Calculated properties

| crystal | symmetry | system | theory | remark | energy of formation [eV] |
|---|---|---|---|---|---|
| Y₄Ga₂O | I4/mmm | neutral oxygen vacancy (V_O), 35-atom cell, μ_i = μ_i(pure element) | HSE | doubtful: it includes the strain energy of another functional's geometry | 6.17 |
| LiCa2NTe | P4/mmm | neutral Cu interstitial, 30-atom cell, from the pure elements | PET-OMat-S (machine-learned potential) | - | 2.10 |
| In₂PSb | P1̄ | neutral antisite phosphorus on the indium sublattice (P_In) (next to 1 P and 4 Sb), 36-atom cell, μ_i = μ_i(pure element) | GAM | doubtful: it includes the strain energy of another functional's geometry | -0.05 |
| PdAu₆Cu | P4/mmm | neutral antisite gold on the copper sublattice (Au_Cu), 32-atom cell, μ_i = μ_i(pure element) | r²SCAN | - | 0.12 |
| Pb₂Ti₄O₉F₂ | C2/m | neutral lead interstitial (Pbᵢ), 34-atom cell, μ_i = μ_i(pure element) | SevenNet-0 (machine-learned potential) | - | 3.71 |
| Cd4Zn4S7Te | Pm | neutral Cd vacancy (site 4 of 4), 32-atom cell, from the pure elements | r²SCAN | - | 3.65 |
| Pb₆CdTe₇ | I4/mmm | neutral tellurium vacancy (V_Te) (site 2 of 4), 28-atom cell, μ_i = μ_i(pure element) | AM05 | doubtful: it includes the strain energy of another functional's geometry | 1.93 |
| EuCd₁₁ | I4₁/amd | neutral interstitial helium atom (Heᵢ), Cd-rich case, periodic cell with 24 atoms | PET-OMat-S (machine-learned potential) | - | 0.71 |
| Pb₇S₃SeTe₃ | Cm | neutral tellurium vacancy (V_Te) (site 1 of 3), 42-atom cell, μ_i = μ_i(pure element) | GGA-PBEsol | - | 1.89 |
| Au4Cu3In | C2/m | neutral Cu-on-In antisite, 32-atom cell, from the pure elements | PET-OMAD-S (machine-learned potential) | - | 0.30 |
| CsCrSe₂ | R3̄m | neutral cesium vacancy (V_Cs), 52-atom cell, μ_i = μ_i(pure element) | r2SCAN+rVV10 | doubtful: it includes the strain energy of another functional's geometry | 2.22 |
| SnCo₃Ge₂ | P6/mmm | neutral tin vacancy (V_Sn), 36-atom cell, μ_i = μ_i(pure element) | PET-OMat-S (machine-learned potential) | - | 2.50 |
| Ba₂CaMg₃ | P4/mmm | neutral interstitial boron atom (Bᵢ), 24-atom cell, μ_i = μ_i(pure element) | MACE-MPA-0 (machine-learned potential) | doubtful | 1.38 |
| BaCaSn2O6 | Pmn21 | neutral Ca-on-Ba antisite, 40-atom cell, from the pure elements | GGA-PBEsol | - | -0.10 |
| CuInSn | R-3m | neutral H interstitial, 24-atom cell, from the pure elements | GGA-PBEsol | - | 0.74 |
| In₅GaP₅As | Pmm2 | neutral phosphorus vacancy (V_P) (site 3 of 5), 24-atom cell, μ_i = μ_i(pure element) | WC | doubtful: it includes the strain energy of another functional's geometry | 2.21 |